{"compound": "α′-Ag3In (311) surface", "space_group": "Pm-3m", "system": "3.7 Å film", "method": "DFT (r2SCAN)", "surface energy γ [J/m^2]": 0.88}